{"compound": "V_O in a TiN(001)/a-Al₂O₃/TiN(001) stack", "system": "2.0 Å from the electrode's outer plane at interface 2, at a site bonded to 2 Al + 1 Ti, 8.6×10¹³ per cm²", "method": "DFT (PBEsol)", "remark": "one site in one model; not checked against measurements", "ΔE_scav for this O taking an inner N site of the electrode, with the N displaced towards or into the interface, negative if favorable [eV]": 5.32}